zinc oxide (ZnO), Ag–Mg complex (Ag(Zn)–Mg(Zn)), charge 0, spin 1/2, about C1 symmetry, nucleus: Zn with 4 O at 1.96 to 1.99 Å, 3.06 Å from the atom with the most spin by HSE06 hybrid DFT (remark: the isotropic part lacks core polarization) -> isotropic ⁶⁷Zn hyperfine coupling a -5.62 MHz, axial ⁶⁷Zn hyperfine coupling b (A∥ = a + 2b) 0.67 MHz
rutile tin dioxide (space group P4₂/mnm), Zn–vacancy complex (Zn(Sn)–V(O)), charge +1, spin 1/2, about Cs symmetry, nucleus: Zn with 4 O at 1.93 to 2.07 Å, part of the defect, 2.3 Å from the atom with the most spin by DD-PBE0 on HSE06 geometries (remark: the isotropic part lacks core polarization) -> isotropic ⁶⁷Zn hyperfine coupling a -4.52 MHz, axial ⁶⁷Zn hyperfine coupling b (A∥ = a + 2b) 0.21 MHz